DFT results

Zr2NiAl3 (space group P63/mmc) (compare: mixture) was studied in LDA against the same mixture, where its energy in LDA above the mixture of its competing phases equals 13 meV per atom.
Within r2SCAN, zinc blende CuBr is found to have an energy of formation of -0.34 eV per atom. As measured, it has a formation enthalpy of -104.6 kJ/mol (sphalerite).
tetragonal IrK₂At₆ (space group #128) was studied in r2SCAN+rVV10 (remark: the magnetic order is undecided), where its net moment equals 0.00 μB per atom.
hexagonal TaGdN₂ (space group #194) was studied in PBE, where its density equals 12.21 g/cm³, its cohesive energy equals 6.96 eV/atom and its states at Fermi level equals 0.05 per eV per atom.
hexagonal Nb₃SnS₆ (space group #182) was studied in r2SCAN+rVV10, where its net moment equals 0.00 μB per atom.
Within r2SCAN, hexagonal Re₄HfGd (space group #186) is found to have a density of 16.67 g/cm³, an energy above competing phases of 42 meV/atom, a cohesive energy of 7.00 eV/atom and a states at Fermi level of 0.86 per eV per atom.
orthorhombic Al₅Na₅K₁₀H₂₆ (space group #44) was studied in r2SCAN, where its volume equals 14.4 Å³ per atom.
orthorhombic NaNO₂ (space group #44) was studied in PBE, where its shear modulus equals 11.2 GPa and its Young's modulus equals 29 GPa.